Relaxed structures from a DFT study of a Ge dangling bond (backed by two Si and one Ge) near the interface of SiO2 on relaxed Si0.5Ge0.5(001)

They can include metastable forms and reference structures, such as a clean host or a free molecule. Learned potentials proposed many of the starting structures, and made any amorphous part.

A reaction's end (Ge47H5O73Si89, net moment 1 μB), relaxed in r2SCAN:
214
Lattice="11.1006 0 0 0 11.1006 0 0.0499 0.6202 30.3851" pbc="T T T"
O 10.453 5.55 0.117
O 10.968 0.379 0.318
O 5.385 9.193 0.402
O 3.545 10.967 0.44
Ge 6.653 1.168 0.518
Ge 1.697 7.336 0.479
Si 4.711 4.798 0.697
Si 6.635 6.311 0.734
Si 0.98 1.484 0.797
Si 9.941 10.291 0.8
Si 9.539 4.458 0.9
Si 5.867 8.312 1.703
Si 2.724 0.33 1.818
Ge 5.638 2.941 1.908
Si 2.865 5.751 1.872
Ge 0.116 8.579 1.919
Si 8.245 0.173 2.041
Ge 10.99 3.046 2.103
Si 8.21 5.656 2.318
Ge 4.247 7.192 3.223
Ge 4.139 1.598 3.283
Si 1.471 4.391 3.301
Ge 9.745 7.185 3.343
Si 6.993 9.75 3.293
Si 1.544 9.905 3.294
Ge 9.61 1.581 3.452
Si 6.947 4.174 3.541
Ge 5.544 11.186 4.636
Ge 0.049 0.132 4.689
Si 2.799 2.999 4.701
Ge 0.046 5.724 4.71
Ge 5.521 5.684 4.729
Si 2.869 8.539 4.691
Si 8.382 8.53 4.759
Si 8.336 2.925 4.918
Ge 6.944 1.462 6.147
Ge 1.444 1.569 6.086
Si 4.126 4.339 6.134
Si 9.747 4.353 6.147
Ge 1.474 7.13 6.086
Ge 7.004 7.082 6.098
Si 4.173 9.886 6.108
Si 9.74 9.889 6.125
Ge 0.05 2.973 7.508
Ge 5.557 2.952 7.498
Si 2.775 5.697 7.507
Si 8.356 5.689 7.51
Ge 0.051 8.524 7.504
Ge 5.594 8.526 7.482
Si 2.802 11.244 7.482
Si 8.359 11.21 7.519
Ge 4.145 1.547 8.898
Ge 9.721 1.545 8.882
Si 1.438 4.332 8.905
Si 6.996 4.311 8.882
Ge 4.162 7.108 8.865
Ge 9.71 7.104 8.89
Si 1.458 9.886 8.895
Si 6.996 9.868 8.897
Si 2.802 2.974 10.278
Si 8.366 2.954 10.264
Ge 5.565 5.682 10.252
Ge 11.106 5.667 10.283
Si 2.814 8.509 10.274
Si 8.335 8.509 10.271
Ge 0.042 11.24 10.288
Ge 5.59 11.243 10.282
Si 9.698 9.864 11.631
Ge 1.463 1.574 11.688
Ge 7.014 1.573 11.682
Si 4.158 4.333 11.655
Si 9.702 4.296 11.676
Ge 1.443 7.071 11.654
Ge 6.965 7.097 11.658
Si 4.185 9.869 11.655
Ge 5.606 3.039 13.05
Si 8.309 5.658 13.016
Ge 11.085 8.476 12.991
Si 2.858 11.247 13.03
Si 8.377 11.226 13.041
Ge 0.036 2.982 13.096
Si 2.779 5.642 13.066
Ge 5.548 8.495 13.079
Si 1.418 9.869 14.283
Ge 4.263 1.565 14.428
Ge 9.698 6.996 14.39
Si 7.04 9.832 14.408
Ge 9.71 1.553 14.457
Si 1.459 4.302 14.537
Si 6.937 4.438 14.505
Ge 4.078 7.079 14.463
Si 2.64 8.497 15.749
Si 8.32 3.01 15.778
Si 8.387 8.45 15.772
Ge 0.093 11.206 15.764
Ge 5.734 11.229 15.81
Si 2.827 2.867 15.882
Ge 0.03 5.7 15.916
Ge 5.509 5.826 15.961
Si 10.211 9.387 16.939
Ge 3.766 10.247 16.893
Si 2.017 0.86 16.956
Si 0.814 7.684 17.042
Si 7.155 1.549 17.156
Ge 9.809 4.128 17.297
Si 4.211 4.249 17.252
Si 6.94 7.313 17.269
H 10.805 3.064 17.779
O 8.4 0.908 18.055
O 7.611 6.171 18.208
O 6.382 8.454 18.323
Si 5.485 2.599 18.406
O 3.253 5.056 18.371
O 9.867 9.838 18.495
O 1.785 0.834 18.623
O 1.008 7.493 18.699
O 4.329 1.483 18.767
Si 8.76 5.399 19.033
Si 8.958 10.992 19.184
H 1.836 10.134 19.273
H 2.137 8.641 19.371
O 2.537 9.512 19.502
Si 2.927 1.516 19.569
Si 2.368 4.566 19.644
O 0.839 5.07 19.555
O 9.791 6.522 19.609
O 2.347 2.99 19.736
O 6.075 3.062 19.844
Si 0.283 6.565 19.82
Si 6.585 9.091 19.805
O 7.646 10.306 19.833
O 9.889 0.67 20.278
O 8.065 4.689 20.316
O 5.178 9.658 20.382
O 7.115 7.947 20.847
Si 6.625 4.181 20.855
O 5.533 5.375 20.889
O 3.201 0.929 21.029
O 2.933 5.087 21.052
O 3.908 7.456 21.077
O 0.654 7.093 21.294
Si 4.185 5.942 21.565
Si 4.35 8.932 21.581
Si 10.435 11.394 21.766
O 9.907 9.886 21.981
O 0.937 11.364 22.015
O 3.116 9.728 22.23
O 6.801 3.473 22.28
Si 2.534 11.236 22.26
Si 6.876 7.916 22.454
O 5.464 8.658 22.761
O 9.784 1.285 22.852
Si 0.546 6.882 22.894
O 6.892 6.4 23.002
O 4.222 5.814 23.179
O 11.01 5.449 23.272
O 8.036 8.647 23.265
Si 9.559 9.101 23.337
O 10.648 7.954 23.538
O 1.976 7.051 23.603
O 3.005 0.739 23.682
Si 6.514 3.05 23.806
O 5.099 2.304 23.949
O 7.618 1.956 24.246
Si 9.23 1.97 24.203
O 9.691 3.491 24.175
Si 3.215 6.338 24.341
Si 10.086 4.991 24.519
Si 7.169 5.916 24.529
O 9.616 10.036 24.617
Si 3.987 1.452 24.75
O 6.586 4.41 24.701
O 8.769 5.902 24.72
O 2.745 5.077 25.22
O 3.935 7.415 25.298
O 9.782 1.284 25.562
O 3.075 2.5 25.559
O 6.513 6.984 25.565
O 4.67 11.543 25.833
O 10.905 5.059 25.903
Si 10.155 10.844 25.865
O 0.66 10.68 26.015
Si 3.151 3.931 26.273
Si 5.191 7.591 26.304
O 5.263 9.151 26.744
O 4.603 4.209 26.92
Si 4.497 10.539 27.105
O 9.47 10.247 27.208
O 2.908 10.293 27.31
Si 1.443 10.929 27.415
O 2.15 3.907 27.517
Si 10.625 5.037 27.486
O 1.395 1.406 27.708
O 4.985 6.714 27.651
O 9.119 5.551 27.812
O 10.816 3.527 28.083
Si 5.166 5.162 28.092
O 6.711 4.713 28.249
O 0.579 6.066 28.173
Si 1.197 2.884 28.298
O 5.021 11.151 28.531
Si 10.153 9.708 28.572
O 0.615 10.178 28.587
O 10.203 8.112 28.745
Si 7.986 5.397 28.952
Si 0.171 7.058 29.39
O 4.414 4.99 29.516
O 7.459 6.797 29.629
H 7.425 2.303 29.667
O 9.325 10.339 29.802
O 1.607 2.858 29.854
O 8.592 4.441 30.132
Si 5.06 11.269 30.171
H 2.777 8.957 30.348

A reaction's end (Ge47H5O73Si89, net moment 1 μB), relaxed in r2SCAN:
214
Lattice="11.1006 0 0 0 11.1006 0 0.0499 0.6202 30.3851" pbc="T T T"
O 10.433 5.56 0.114
O 10.966 0.375 0.308
O 5.387 9.189 0.383
O 3.545 10.961 0.432
Ge 6.649 1.167 0.505
Ge 1.689 7.332 0.466
Si 4.705 4.784 0.687
Si 6.627 6.302 0.717
Si 0.981 1.478 0.79
Si 9.943 10.286 0.797
Si 9.533 4.457 0.898
Si 5.865 8.308 1.687
Si 2.724 0.325 1.81
Ge 5.638 2.937 1.904
Si 2.86 5.75 1.858
Ge 0.118 8.578 1.915
Si 8.242 0.174 2.028
Ge 10.992 3.047 2.09
Si 8.202 5.658 2.309
Ge 4.242 7.195 3.205
Ge 4.135 1.598 3.275
Si 1.467 4.396 3.29
Ge 9.738 7.188 3.333
Si 6.987 9.752 3.279
Si 1.544 9.906 3.287
Ge 9.605 1.586 3.438
Si 6.942 4.177 3.535
Ge 5.542 11.19 4.626
Ge 0.045 0.138 4.674
Si 2.795 3.006 4.689
Ge 0.042 5.73 4.7
Ge 5.516 5.691 4.715
Si 2.87 8.542 4.681
Si 8.377 8.537 4.746
Si 8.335 2.931 4.907
Ge 6.939 1.471 6.137
Ge 1.436 1.58 6.07
Si 4.119 4.351 6.121
Si 9.742 4.361 6.137
Ge 1.469 7.141 6.074
Ge 6.997 7.091 6.083
Si 4.169 9.893 6.1
Si 9.734 9.9 6.11
Si 2.792 0.157 7.466
Ge 0.047 2.983 7.498
Ge 5.552 2.968 7.483
Si 2.771 5.711 7.494
Si 8.349 5.701 7.495
Ge 0.045 8.539 7.489
Ge 5.593 8.534 7.473
Si 8.356 11.221 7.508
Ge 4.133 1.567 8.876
Ge 9.716 1.559 8.873
Si 1.433 4.349 8.889
Si 6.989 4.328 8.87
Ge 4.156 7.123 8.856
Ge 9.701 7.122 8.872
Si 1.446 9.908 8.883
Si 6.994 9.881 8.887
Si 8.361 2.971 10.249
Ge 5.562 5.7 10.246
Si 2.799 2.995 10.263
Ge 11.097 5.686 10.258
Si 2.808 8.536 10.255
Si 8.335 8.525 10.265
Ge 0.032 11.257 10.291
Ge 5.579 11.265 10.253
Si 4.155 4.35 11.647
Ge 1.435 7.095 11.619
Si 4.177 9.899 11.632
Si 9.689 9.882 11.641
Ge 1.451 1.606 11.68
Ge 6.997 1.589 11.654
Si 9.693 4.324 11.655
Ge 6.961 7.12 11.652
Ge 5.612 3.056 13.039
Si 2.767 5.677 13.031
Si 8.308 5.68 13.009
Ge 11.094 8.476 12.993
Si 8.334 11.242 13.031
Si 2.867 11.283 13.019
Ge 0.025 3.021 13.083
Ge 5.541 8.537 13.058
Si 1.385 9.937 14.23
Ge 4.272 1.603 14.425
Ge 9.663 1.592 14.405
Ge 9.689 7.015 14.396
Ge 4.079 7.11 14.41
Si 6.994 9.869 14.433
Si 1.439 4.373 14.509
Si 6.943 4.453 14.499
Ge 0.03 11.236 15.687
Si 2.823 2.954 15.82
Si 8.32 3.033 15.777
Si 8.374 8.479 15.762
Ge 0.032 5.755 15.937
Ge 5.509 5.856 15.927
Ge 5.693 11.258 15.878
Si 2.901 8.23 16.181
Si 1.875 1.019 16.854
Si 10.197 9.43 16.914
Ge 3.584 10.391 16.854
Si 0.793 7.748 17.106
Si 7.146 1.593 17.171
Si 4.207 4.297 17.242
Ge 9.829 4.146 17.283
Si 6.953 7.316 17.264
H 3.653 7.516 17.289
H 10.826 3.081 17.756
O 8.362 0.953 18.105
O 7.633 6.173 18.197
Si 5.458 2.642 18.386
O 3.256 5.027 18.404
O 6.416 8.449 18.352
O 1.639 0.993 18.492
O 9.839 9.881 18.459
O 3.369 10.129 18.631
O 4.252 1.566 18.654
O 0.942 7.604 18.751
Si 8.776 5.391 19.03
H 4.172 9.858 19.095
Si 8.958 11.018 19.194
Si 2.851 1.481 19.469
O 0.863 5.124 19.562
Si 2.362 4.543 19.674
O 9.787 6.502 19.654
O 2.324 2.969 19.801
Si 0.288 6.614 19.842
Si 6.661 9.05 19.839
O 6.028 3.017 19.862
O 7.676 10.294 19.873
O 9.897 0.673 20.291
O 8.058 4.632 20.274
O 5.231 9.595 20.42
O 3.167 0.848 20.91
Si 6.633 4.128 20.851
O 5.558 5.333 20.911
O 7.166 7.916 20.893
O 2.941 5.064 21.083
O 3.972 7.412 21.109
O 0.643 7.12 21.329
Si 4.21 5.888 21.588
Si 4.402 8.87 21.635
Si 10.447 11.38 21.771
O 9.892 9.882 21.998
O 0.946 11.323 22.022
O 3.108 9.678 22.116
Si 2.549 11.204 22.186
O 6.844 3.433 22.279
Si 6.918 7.88 22.499
O 5.51 8.647 22.814
O 9.826 1.286 22.86
Si 0.563 6.9 22.921
O 6.902 6.363 23.03
O 4.251 5.773 23.204
O 11.01 5.474 23.296
O 8.082 8.589 23.315
Si 9.586 9.104 23.369
O 3.076 0.69 23.6
O 2.01 7.032 23.604
O 10.711 7.998 23.6
Si 6.55 3.013 23.806
O 5.135 2.267 23.944
Si 9.264 1.967 24.206
O 9.689 3.499 24.158
O 7.652 1.92 24.255
Si 3.232 6.303 24.35
Si 10.094 4.988 24.533
Si 7.181 5.88 24.558
O 9.597 10.072 24.625
Si 4.008 1.409 24.712
O 6.616 4.367 24.711
O 8.779 5.896 24.757
O 2.751 5.042 25.219
O 3.943 7.386 25.308
O 3.084 2.456 25.514
O 9.836 1.308 25.573
O 6.515 6.942 25.591
O 4.664 11.493 25.807
O 10.917 5.024 25.915
Si 10.17 10.857 25.873
O 0.671 10.651 26.016
Si 3.158 3.88 26.253
Si 5.192 7.557 26.322
O 5.271 9.117 26.76
O 4.606 4.16 26.914
Si 4.501 10.51 27.098
O 9.478 10.267 27.215
O 2.915 10.254 27.312
Si 1.453 10.896 27.418
O 2.151 3.861 27.491
Si 10.629 5.005 27.496
O 1.406 1.372 27.71
O 4.968 6.672 27.66
O 9.122 5.52 27.812
O 10.821 3.495 28.092
Si 5.16 5.118 28.089
O 6.709 4.686 28.244
O 0.581 6.034 28.186
Si 1.204 2.852 28.294
O 5.02 11.148 28.515
Si 10.156 9.697 28.568
O 0.622 10.153 28.592
O 10.201 8.097 28.713
Si 7.982 5.376 28.947
Si 0.163 7.048 29.381
O 4.41 4.944 29.514
O 7.454 6.78 29.614
H 7.419 2.302 29.653
O 1.622 2.841 29.846
O 9.33 10.315 29.806
O 8.587 4.429 30.135
Si 5.059 11.266 30.157
H 2.771 8.949 30.328

A reaction's end (Ge47H5O73Si89, net moment 1 μB), relaxed in HSE06:
214
Lattice="11.1006 0 0 0 11.1006 0 0.0499 0.6202 30.3851" pbc="T T T"
O 10.436 5.568 0.143
O 10.961 0.368 0.345
O 5.386 9.188 0.417
Ge 6.656 1.161 0.523
Ge 1.696 7.328 0.498
O 3.553 10.96 0.458
Si 4.715 4.804 0.722
Si 0.975 1.476 0.791
Si 6.635 6.309 0.763
Si 9.941 10.278 0.818
Si 9.534 4.464 0.918
Si 5.866 8.312 1.719
Si 2.722 0.331 1.821
Ge 5.643 2.936 1.914
Si 2.866 5.75 1.893
Ge 0.119 8.573 1.938
Si 8.243 0.167 2.05
Ge 10.997 3.047 2.104
Si 8.209 5.653 2.341
Ge 4.246 7.196 3.234
Ge 4.137 1.6 3.29
Si 1.474 4.388 3.313
Si 6.993 9.747 3.304
Si 1.547 9.909 3.302
Ge 9.745 7.186 3.36
Ge 9.611 1.581 3.454
Si 6.945 4.167 3.553
Ge 5.543 11.185 4.638
Ge 0.049 0.132 4.692
Si 2.8 2.999 4.71
Ge 0.046 5.721 4.719
Ge 5.521 5.683 4.733
Si 2.871 8.544 4.699
Si 8.381 8.532 4.77
Si 8.338 2.923 4.924
Ge 1.444 1.568 6.092
Si 4.125 4.341 6.14
Ge 1.476 7.131 6.09
Ge 7.005 7.08 6.103
Si 4.173 9.889 6.115
Si 9.741 9.892 6.129
Ge 6.944 1.458 6.15
Si 9.746 4.352 6.152
Ge 0.051 2.974 7.511
Ge 5.558 2.954 7.498
Si 2.776 5.697 7.51
Si 8.357 5.688 7.513
Ge 0.051 8.526 7.506
Ge 5.595 8.526 7.484
Si 2.802 11.244 7.486
Si 8.36 11.209 7.522
Ge 4.146 1.55 8.899
Ge 9.722 1.546 8.884
Si 1.44 4.333 8.906
Si 6.998 4.311 8.883
Ge 4.162 7.111 8.867
Ge 9.711 7.106 8.892
Si 1.461 9.887 8.896
Si 6.998 9.867 8.897
Ge 5.567 5.683 10.25
Si 2.802 2.978 10.278
Si 8.367 2.956 10.263
Ge 11.108 5.669 10.281
Si 2.815 8.512 10.275
Si 8.334 8.511 10.271
Ge 0.045 11.242 10.287
Ge 5.593 11.244 10.28
Si 9.699 9.866 11.626
Ge 1.465 1.576 11.689
Ge 7.016 1.575 11.68
Si 4.159 4.336 11.652
Si 9.702 4.3 11.672
Ge 1.445 7.073 11.653
Ge 6.965 7.099 11.658
Si 4.185 9.871 11.652
Ge 5.606 3.042 13.044
Si 8.312 5.658 13.012
Ge 11.085 8.48 12.986
Si 2.863 11.247 13.027
Si 8.381 11.227 13.033
Ge 0.037 2.987 13.092
Si 2.783 5.642 13.062
Ge 5.545 8.499 13.077
Si 1.421 9.871 14.276
Ge 4.265 1.567 14.423
Ge 9.71 1.556 14.45
Ge 9.699 7.001 14.384
Si 7.046 9.836 14.396
Si 1.461 4.307 14.531
Si 6.941 4.438 14.497
Ge 4.076 7.082 14.462
Si 2.63 8.5 15.744
Ge 0.102 11.213 15.749
Si 8.322 3.012 15.773
Si 8.388 8.456 15.761
Ge 5.744 11.236 15.797
Si 2.83 2.87 15.87
Ge 0.029 5.704 15.907
Ge 5.517 5.827 15.951
Si 2.028 0.863 16.943
Si 10.209 9.401 16.922
Ge 3.771 10.252 16.87
Si 0.8 7.693 17.037
Si 7.155 1.557 17.154
Si 4.214 4.249 17.235
Ge 9.819 4.124 17.287
Si 6.95 7.312 17.258
H 10.815 3.058 17.764
O 8.385 0.927 18.073
O 7.637 6.172 18.183
O 3.26 5.059 18.349
O 6.391 8.445 18.315
Si 5.479 2.605 18.392
O 9.864 9.864 18.471
O 1.798 0.828 18.611
O 4.326 1.489 18.748
O 0.98 7.506 18.696
Si 8.764 5.39 19.023
H 1.928 10.161 19.245
Si 8.956 10.999 19.183
H 2.105 8.647 19.324
O 2.577 9.48 19.448
O 0.851 5.08 19.532
Si 2.929 1.53 19.555
Si 2.377 4.576 19.621
O 9.79 6.502 19.62
O 2.346 3 19.707
O 6.056 3.069 19.832
Si 0.28 6.563 19.818
Si 6.59 9.086 19.795
O 7.655 10.292 19.826
O 9.883 0.666 20.287
O 8.053 4.675 20.291
O 5.185 9.66 20.36
Si 6.62 4.173 20.846
O 7.105 7.947 20.843
O 5.537 5.369 20.906
O 3.199 0.954 21.019
O 2.944 5.093 21.026
O 3.924 7.459 21.079
O 0.65 7.074 21.297
Si 4.186 5.944 21.563
Si 4.352 8.944 21.558
Si 10.444 11.405 21.772
O 9.932 9.899 22.003
O 0.946 11.388 22.007
O 3.115 9.746 22.192
Si 2.541 11.254 22.248
O 6.81 3.457 22.264
Si 6.865 7.936 22.448
O 5.461 8.692 22.745
O 9.798 1.293 22.861
Si 0.533 6.872 22.896
O 6.87 6.427 23.009
O 4.195 5.815 23.174
O 8.032 8.666 23.242
O 10.998 5.442 23.279
Si 9.556 9.1 23.34
O 10.629 7.941 23.529
O 1.955 7.045 23.618
O 3.018 0.737 23.676
Si 6.521 3.044 23.79
O 5.125 2.268 23.934
O 7.639 1.978 24.247
Si 9.248 1.967 24.217
O 9.743 3.474 24.224
Si 3.203 6.337 24.344
Si 10.083 4.992 24.532
Si 7.148 5.915 24.521
O 9.598 10.002 24.64
Si 4.004 1.443 24.744
O 6.557 4.411 24.673
O 8.745 5.873 24.706
O 2.754 5.077 25.23
O 3.931 7.411 25.295
O 3.11 2.508 25.545
O 9.773 1.254 25.57
O 6.503 6.974 25.569
O 4.667 11.536 25.838
O 10.888 5.113 25.918
Si 10.142 10.817 25.878
O 0.645 10.647 26.019
Si 3.159 3.929 26.278
Si 5.183 7.587 26.304
O 5.253 9.145 26.742
O 4.595 4.212 26.952
Si 4.491 10.533 27.109
O 9.463 10.237 27.227
O 2.901 10.294 27.309
Si 1.433 10.918 27.41
O 2.139 3.887 27.502
Si 10.613 5.042 27.498
O 1.374 1.397 27.677
O 4.979 6.716 27.652
O 9.112 5.552 27.839
O 10.804 3.519 28.055
Si 5.161 5.173 28.113
O 0.574 6.045 28.209
Si 1.178 2.869 28.276
O 6.703 4.721 28.274
O 5.013 11.135 28.539
Si 10.157 9.702 28.584
O 0.614 10.18 28.593
O 10.217 8.108 28.747
Si 7.98 5.4 28.978
Si 0.167 7.051 29.41
O 4.415 5.018 29.539
H 7.43 2.299 29.672
O 7.453 6.794 29.659
O 1.58 2.832 29.831
O 9.334 10.322 29.82
O 8.589 4.444 30.153
Si 5.06 11.258 30.178
H 2.778 8.944 30.358

A reaction's end (Ge47H5O73Si89, net moment 1 μB), relaxed in HSE06:
214
Lattice="11.1006 0 0 0 11.1006 0 0.0499 0.6202 30.3851" pbc="T T T"
O 10.418 5.576 0.138
O 10.958 0.366 0.334
O 5.387 9.185 0.397
O 3.552 10.954 0.448
Ge 6.651 1.161 0.51
Ge 1.688 7.326 0.483
Si 4.707 4.791 0.712
Si 6.627 6.301 0.746
Si 0.975 1.471 0.787
Si 9.941 10.275 0.812
Si 9.529 4.462 0.915
Si 5.863 8.309 1.701
Si 2.722 0.328 1.813
Ge 5.641 2.933 1.91
Si 2.861 5.75 1.878
Ge 0.12 8.572 1.931
Si 8.24 0.168 2.037
Ge 10.997 3.048 2.094
Si 8.201 5.656 2.332
Ge 4.24 7.2 3.217
Ge 4.133 1.602 3.282
Si 1.469 4.394 3.302
Ge 9.738 7.189 3.349
Si 6.987 9.75 3.289
Si 1.546 9.911 3.294
Ge 9.604 1.586 3.44
Si 6.94 4.171 3.546
Ge 5.54 11.19 4.629
Ge 0.044 0.14 4.677
Si 2.796 3.008 4.698
Ge 0.042 5.728 4.708
Ge 5.515 5.692 4.718
Si 2.87 8.549 4.688
Si 8.376 8.54 4.757
Si 8.336 2.929 4.915
Ge 6.938 1.468 6.14
Ge 1.436 1.58 6.075
Si 4.118 4.354 6.125
Si 9.741 4.361 6.143
Ge 1.47 7.143 6.078
Ge 6.997 7.09 6.088
Si 4.168 9.897 6.106
Si 9.734 9.904 6.115
Si 2.792 0.159 7.47
Ge 0.048 2.984 7.501
Ge 5.553 2.971 7.483
Si 2.772 5.713 7.497
Si 8.35 5.701 7.498
Ge 0.045 8.543 7.492
Ge 5.593 8.536 7.475
Si 8.357 11.222 7.512
Ge 4.133 1.571 8.877
Ge 9.716 1.561 8.875
Si 6.99 4.329 8.871
Si 1.434 4.351 8.891
Ge 4.156 7.126 8.857
Ge 9.7 7.125 8.874
Si 1.447 9.91 8.885
Si 6.996 9.882 8.888
Si 8.361 2.975 10.248
Ge 5.563 5.703 10.244
Si 2.799 3 10.264
Ge 11.098 5.689 10.257
Si 2.808 8.54 10.254
Si 8.334 8.528 10.266
Ge 0.034 11.26 10.291
Ge 5.58 11.268 10.25
Si 4.154 4.354 11.645
Ge 1.437 7.098 11.617
Si 4.177 9.903 11.629
Si 9.69 9.885 11.639
Ge 1.452 1.609 11.681
Ge 6.999 1.591 11.65
Si 9.692 4.328 11.651
Ge 6.96 7.123 11.653
Ge 5.613 3.06 13.032
Si 2.768 5.681 13.027
Si 8.309 5.68 13.005
Ge 11.095 8.48 12.989
Si 8.335 11.243 13.024
Si 2.872 11.286 13.014
Ge 0.024 3.026 13.078
Ge 5.539 8.542 13.056
Si 1.39 9.942 14.227
Ge 4.274 1.605 14.418
Ge 9.66 1.597 14.398
Ge 9.689 7.019 14.389
Ge 4.071 7.119 14.41
Si 6.997 9.874 14.426
Si 1.439 4.38 14.501
Si 6.943 4.455 14.493
Ge 0.034 11.245 15.675
Si 2.826 2.96 15.802
Si 8.318 3.034 15.771
Si 8.376 8.485 15.751
Ge 0.03 5.758 15.927
Ge 5.511 5.861 15.917
Ge 5.693 11.262 15.869
Si 2.908 8.225 16.2
Si 1.881 1.032 16.838
Ge 3.582 10.399 16.844
Si 10.2 9.44 16.901
Si 0.787 7.75 17.101
Si 7.144 1.597 17.167
Si 4.208 4.296 17.224
Ge 9.837 4.139 17.271
Si 6.965 7.313 17.253
H 3.67 7.512 17.298
H 10.835 3.07 17.736
O 8.346 0.963 18.117
O 7.659 6.171 18.168
O 6.43 8.438 18.344
Si 5.452 2.646 18.369
O 3.257 5.019 18.384
O 9.835 9.902 18.438
O 1.639 1.021 18.473
O 4.246 1.572 18.629
O 3.365 10.156 18.617
O 0.918 7.598 18.745
Si 8.778 5.378 19.019
H 4.158 9.882 19.092
Si 8.954 11.022 19.192
Si 2.853 1.485 19.453
O 0.871 5.117 19.543
Si 2.371 4.543 19.659
O 9.787 6.474 19.664
O 2.342 2.973 19.803
O 6.009 3.022 19.846
Si 0.286 6.598 19.838
Si 6.661 9.044 19.828
O 7.679 10.283 19.864
O 8.043 4.618 20.247
O 9.89 0.668 20.296
O 5.227 9.588 20.393
Si 6.625 4.119 20.838
O 3.17 0.852 20.893
O 5.557 5.324 20.922
O 7.158 7.918 20.889
O 2.945 5.083 21.058
O 3.991 7.418 21.128
O 0.642 7.095 21.327
Si 4.211 5.89 21.59
Si 4.412 8.884 21.627
Si 10.457 11.388 21.772
O 9.915 9.891 22.013
O 0.955 11.34 22.009
O 3.118 9.693 22.102
Si 2.556 11.216 22.175
O 6.846 3.416 22.26
Si 6.915 7.898 22.493
O 5.525 8.69 22.802
O 9.842 1.29 22.866
Si 0.558 6.886 22.918
O 6.875 6.387 23.034
O 4.229 5.76 23.201
O 10.998 5.468 23.299
O 8.091 8.591 23.295
Si 9.594 9.101 23.369
O 3.081 0.698 23.59
O 1.997 7.017 23.613
O 10.71 7.989 23.589
Si 6.555 3.006 23.788
O 5.158 2.234 23.931
O 7.671 1.937 24.248
Si 9.28 1.962 24.215
O 9.736 3.482 24.199
Si 3.224 6.296 24.352
Si 10.091 4.989 24.542
Si 7.162 5.878 24.547
O 9.589 10.042 24.642
Si 4.02 1.401 24.706
O 6.592 4.366 24.682
O 8.758 5.871 24.738
O 2.76 5.04 25.234
O 3.944 7.38 25.301
O 3.116 2.463 25.507
O 9.825 1.279 25.578
O 6.508 6.932 25.594
O 4.657 11.483 25.808
O 10.899 5.075 25.927
Si 10.16 10.833 25.884
O 0.659 10.625 26.022
Si 3.166 3.876 26.262
Si 5.186 7.552 26.319
O 5.26 9.111 26.757
O 4.599 4.16 26.947
Si 4.494 10.504 27.101
O 9.472 10.255 27.23
O 2.908 10.256 27.314
Si 1.444 10.887 27.415
O 2.142 3.842 27.482
Si 10.616 5.011 27.505
O 1.386 1.364 27.689
O 4.964 6.673 27.658
O 9.113 5.521 27.838
O 10.809 3.489 28.065
Si 5.155 5.128 28.11
O 0.573 6.017 28.217
Si 1.185 2.839 28.276
O 6.702 4.693 28.271
O 5.013 11.131 28.522
Si 10.158 9.69 28.579
O 0.62 10.153 28.597
O 10.211 8.093 28.718
Si 7.976 5.379 28.972
Si 0.158 7.042 29.399
O 4.409 4.973 29.537
O 7.447 6.777 29.644
H 7.423 2.299 29.658
O 1.593 2.821 29.829
O 9.337 10.303 29.82
O 8.584 4.432 30.156
Si 5.058 11.255 30.163
H 2.771 8.939 30.34
